Within r2SCAN, AsCs2Cu (Cmcm, No. 63) is found to have a ΔEf of -0.4 eV per atom.

Within vdW-DF3-opt2, TiIrP (F-43m) is found to have a magnetic moment per atom of 0.0 μ_B/atom.